First-principles data

| compound | space group | system | theory | remark | result |
|---|---|---|---|---|---|
| bare Mo(110) | - | reaction Ru(tmm)(CO)3 → C7H5O3Ru* + H* (by C-H scission; Ru(tmm)(CO)3 = tricarbonyl(trimethylenemethane)ruthenium) at a full inhibitor layer of 3-hexyne (bound by hexyne → C6H9* + ½ H2; 3.3 per nm²), less one molecule per cell,, 1.54 nm² cell, gas at 10 Pa | transition-state theory on optB88-vdW//r2SCAN+rVV10 | not checked against measurements; an unconfirmed saddle; with estimated vibrations | Arrhenius E_a of the reaction from the adsorbed state at 250 °C 1.15 eV; base-10 logarithm of the unimolecular rate constant from the adsorbed state in s⁻¹ at 250 °C 2.0; log10 k_r (reverse reaction, k_r in s⁻¹) at 250 °C 1.6; log10 of the reaction probability per impingement at T = 250 °C -3.7 |
| MFM capacitor at 0 V (ferroelectric: tetragonal P4mm PbTiO₃ (001), both electrodes: Rh (001)) | - | 17 cation planes thick, ending in PbO, fcc Rh strained to fit the film, abrupt single-domain model | LDA on r2SCAN+rVV10 geometries | not checked against measurements | E_⊥ in the film (normal to the film plane, negative if opposing P) -0.7 MV/cm |
| gaseous GaHBr2⁻ | - | doublet, anion of: dibromohydridogallium | ωB97X-D3(BJ) | - | harmonic frequency ω_1 (of 6 modes, lowest first) 75 1/cm; harmonic frequency ω_2 (of 6 modes, lowest first) 228 1/cm; harmonic frequency ω_3 (of 6 modes, lowest first) 236 1/cm; harmonic frequency ω_4 (of 6 modes, lowest first) 513 1/cm; harmonic frequency ω_5 (of 6 modes, lowest first) 552 1/cm; harmonic frequency ω_6 (of 6 modes, lowest first) 1755 1/cm |
| amorphous SiO₂ with 4.1×10¹⁴ OH/cm² | - | dimethylbis(methylcyclopentadienyl)hafnium adsorbed on a full inhibitor layer of acetic acid (bound by AcOH + OH* → C2H3O2* + H2O; 3.4 per nm²), 1.45 nm² supercell | transition-state theory on HSE06-D3(BJ)//r2SCAN+rVV10 | not checked against measurements; one patch of a glass that a learned potential made; the slab has a lower form; with estimated vibrations | Arrhenius desorption activation energy of the intact molecule at 250 °C 0.84 eV; log10 of the molecular desorption rate constant in s⁻¹ at 150 °C 8.4; log10 of the molecular desorption rate constant in s⁻¹ at 250 °C 10.3; log10 of the molecular desorption rate constant in s⁻¹ at 350 °C 11.6 |
| H/Si(110) (H-capped everywhere but the reacting site) | - | band of the Si-Si stretch of SiH2 bonded to two Si (mixed with the Si-Si stretch of SiH3 bonded to Si; motion of the slab's own bonds; one mode per cell) at the reacting site after the step Si2H6(g) → Si2H5* + H* (at two bonded surface atoms (bare Si and bare Si)), cell area 1.3 nm² | PBEsol | the product may have lower forms | ω_harm 477 1/cm |
| the reaction Ni(acac)2* → Ni(acac)* + acac* on Al/Ni-terminated NiAl(110) precovered with 12.2 Al per nm² | - | 1.64 nm² cell, acac: acetylacetonate | harmonic transition-state theory on RPBE//rev-vdW-DF2 | an adsorbed state may be short-lived; the barrier may be far too high, as the path may not begin at the reactant's lowest pose; the saddle has no imaginary mode on a rigid slab; the saddle is mainly another motion than the bond's breaking; may be too fast, as any rise to the separated fragments isn't counted | log10 of the forward rate coefficient in s⁻¹ at 200 °C 13.0; log10 of the forward rate coefficient in s⁻¹ at 300 °C 13.1; log10 of the forward rate coefficient in s⁻¹ at 400 °C 13.1 |
| wurtzite gallium(III) nitride | P6₃mc, no. 186 | rhodium at an interstitial site (Rhᵢ), most stable geometry for each charge state | r2SCAN | not checked against measurements | relaxation volume for q = +1, E_F at the VBM 17.3 Å^3; relaxation volume ΔV_rel of the +1 charge state, Fermi energy at the conduction band edge 23.0 Å^3; sensitivity of the defect formation energy to biaxial tensile strain in the (001) plane, charge state +1, electron chemical potential at the VBM -407 meV/%; dE^f/dε under [100] uniaxial tension, charge state +1, E_F = E_V -137 meV/% |
| an O vacancy near the interface of HfO2/SiO2 on Si(001) | - | 0.3 Å into the Si from interface 1, the upper (001) face of Si against SiO2, total charge 0, reaction: among the atoms of Si-Si + HCl, a step that breaks Si-Si, Hf-Cl and O-H and forms Si-H, Si-Cl and Si-H | RPBE | one path at one site in one model; an end point may not be fully relaxed; the path dips below its end; not checked against measurements | energy change of the reaction (products minus reactants) 1.09 eV |
| e + CF₂Br → F + CFBr+ + 2e (dissociative ionization, gas phase) | - | - | CCSD(T)//ωB97X-D3(BJ) | not checked against measurements | E_th (thermochemical, 0 K) 13.80 eV |
| Si dangling bond (backed by two Si and one O) with added H near the interface of SiO2 on Si(001) (model 3) | - | distance from interface 2 into the Si: 0.8 Å | HSE06 | one site in one model; a lower structure may be missing; this method missed its lab check | H binding energy for a Fermi level at the top of the Si valence band, measured from interstitial H lying 8.3 Å into the Si (positive means bound) 1.40 eV; E_bind w.r.t. interstitial H lying 8.3 Å into the Si (mid-gap Fermi energy in Si, positive for exothermic binding) 2.51 eV; binding energy E_b vs. H_i located 8.3 Å into the Si (E_F at the Si CBM, positive = bound) 2.34 eV |
| InGaZnO₄ in the amorphous phase | - | Ga atom (bonded to 4 O; 3.32 Å from the defect) at an O vacancy (charge 0; the missing O was bonded to 1 In, 1 Ga and 2 Zn; nearest metals Zn at 1.5 Å, Ga at 2.0 Å, Zn at 2.3 Å, In at 2.9 Å and Ga at 3.3 Å) | HSE06 on r2SCAN geometries | such values missed their lab check; a learned potential made the glass | C_Q (e²qQ/h) of ⁷¹Ga -25.2 MHz |
| alpha-gallium(III) oxide | R-3c, no. 167 | boron at an interstitial site (Bᵢ) | DD-RSH-CAM + a hydrogenic model with r2SCAN's band mass | a lower state may be missing; the host's gap may be too wide; this method missed its lab check | (+1/0) thermodynamic transition level above the valence band edge 5.89 eV; (+1/0) thermodynamic transition level below the conduction band edge 0.02 eV |
| gas-phase dissociative ionization e⁻ + AlMe3(PH3) → AlMe2(PH3) + CH3⁺ + 2 e⁻ | - | - | ωB97M-V//ωB97X-D3(BJ) | not checked against measurements | E_th (thermochemical, 0 K) 13.41 eV |
| amorphous In-Ga-Zn oxide (In:Ga:Zn = 1:4:1) | - | O atom (bonded to 2 In, 1 Ga and 1 Zn at 1.87 to 2.31 Å), defect-free, quenched sample 2 | r2SCAN with semicore states | such values missed their lab check; a learned potential made the glass; the sign means little, as η is near 1 | ¹⁷O quadrupolar coupling constant C_Q -2.34 MHz |
| gas-phase dissociative electron attachment e⁻ + TiEtCl → TiCl + C2H5⁻ | - | - | B2GP-PLYP-D3(BJ)//ωB97X-D3(BJ) | not checked against measurements | E_th (thermochemical, 0 K) 2.87 eV |
| zinc-blende indium(III) phosphide | - | substitutional lithium on the indium site (Li_{In}), spin state with total moment 0 μB for defect charge 0 and 1 μB for defect charge -1 | HISS | this method missed its lab check | (0/−1) thermodynamic transition level above the valence band edge 0.16 eV; (0/−1) thermodynamic transition level below the conduction band edge 1.57 eV |
| hydroxylated monoclinic HfO₂(-111) surface (2.3 terminal OH/nm², 2.3 bridging OH/nm²) | - | W atom (in F5W; bonded to 5 F, and to 2 O of the surface) of the adsorbed product of the step O-H* + WF6 → O-WF5* + HF, adsorption density 0.76 nm⁻² | r2SCAN on r2SCAN+rVV10 geometries | the product may have lower forms; less sure, as electrons probably drifted into a level that the hole pulls down | Bader charge on W in the core-hole state, including the charge of the hole 3.04 e; change in adsorbate Bader electron population from the ground state to the core-hole state (overestimates electron transfer) 0.67 |
| hexagonal Cu₄Si₂Zr₃ | P-62m, no. 189 | cell and coordinates from the r²SCAN meta-GGA | r2SCAN + Boltzmann transport with a constant mean free path | not checked against measurements | transverse ordinary magnetoresistance Δρ/ρ_0 (three-axis mean, B × mean free path = 100 T·nm) 2.5 %; transverse ordinary magnetoresistance Δρ/ρ_0 (three-axis mean, B × mean free path = 1000 T·nm) 76 %; longitudinal orbital MR (three-axis average, field × mean free path = 100 T nm) 0.90 %; longitudinal orbital MR (three-axis average, field × mean free path = 1000 T nm) 14 % |
| the aqueous cleavage of the Ge-Sn bond of GeF3-SnH3 (a cluster model of GeSn) by F⁻ | - | 3 further explicit waters, etchant at 1 mol/L, associative path | LC-ωPBE-D3(BJ)/SMD//B3LYP-D4 | this method missed its lab check | overall free-energy barrier ΔG‡ (25 °C, largest climb from the reactants or any earlier minimum) 131.4 kJ mol⁻¹; lg(k/s⁻¹) per bond from Eyring theory at 25 °C and c(etchant) = 1 mol/L -10.2 |
| the gas-phase ion-pair formation e⁻ + As(OH) → As⁺ + OH⁻ + e⁻ | - | - | CCSD(T)//ωB97X-D3(BJ) | not checked against measurements; an atom's spin-orbit lowering may be too small | E_th (thermochemical, 0 K) 11.14 eV |
| tetragonal hafnium orthosilicate (HfSiO₄) | I4₁/amd, no. 141 | boron–hydrogen defect pair (B_{Si}–Hᵢ), most stable geometry for each charge state | HSE06 | the supercell may bias an open shell's anisotropy; not checked against measurements | sensitivity of the defect formation energy to biaxial tensile strain in the (001) plane, charge state +1, electron chemical potential at the VBM 7 meV/%; rate of change of the formation energy with uniaxial-stress tensile strain along [100], q = +1, Fermi energy at the valence band edge, lowest value over orientations -62 meV/%; strain coefficient of the formation energy (tension positive) for uniaxial loading along [100] with free lateral relaxation, most positive over orientations, charge +1, Fermi level at E_V 68 meV/% |
| orthorhombic HZO (HfZrO₄) | Cmmm, no. 65 | substitutional erbium on the zirconium site (Er_{Zr}) | HSE06 | a lower state may be missing; the host's gap may be too narrow; not checked against measurements; 4f levels left out | (+1/−1) thermodynamic transition level above the valence band edge 0.32 eV; (+1/−1) thermodynamic transition level below the conduction band edge 5.00 eV |
| disordered RuO2 layer on Ru(0001), with 3.8 OH per nm² (a model of ruthenium's native oxide) versus amorphous SiO2 with 4.1 OH per nm² | - | initial uptake of tricarbonyl(trimethylenemethane)ruthenium after the inhibitor butanethiol (100 Pa; a full layer wherever it stays), precursor partial pressure 10 Pa | transition-state theory on r2SCAN+rVV10 (no better than guessing on published processes) | this method missed its lab check on sticking probabilities; first steps on ideal surfaces, not a film's selectivity; one patch of a glass that a learned potential made; the limits are for a further step that takes 1 s or no time; the reference surface relaxed to a lower form; the slab has a lower form; this approach missed its lab check on selectivity; uptake on oxidised Ru may be too low | lower-bound log₁₀ uptake-rate ratio, oxidised Ru/SiO₂, at 250 °C -11.4; lower-bound log₁₀ uptake-rate ratio, oxidised Ru/SiO₂, at 350 °C -9.5; upper limit of the base-10 logarithm of the uptake rate on oxidised ruthenium relative to SiO₂ at 250 °C -9.9; upper limit of the base-10 logarithm of the uptake rate on oxidised ruthenium relative to SiO₂ at 350 °C -6.2 |
| clean anatase TiO₂(101) surface | - | O atom (in C5HF6O2; bonded to C, and to Ti of the surface; one of 2 alike) of reacted hexafluoroacetylacetone (enol) (split into C5HF6O2 (on Ti) and H (on O)), adsorption density 0.86 nm⁻² | PBEsol ΔSCF on r2SCAN+rVV10 geometries | not checked against measurements; other products may be lower | core-level O 1s binding-energy shift (relative to O bonded to C in gaseous Hhfac) -1.58 eV |